First-principles data

Li₂La₂Si₃O₁₀ in I4/mmm | MACE-MPA-0 (machine-learned potential) | volume: 10.7 Å³/atom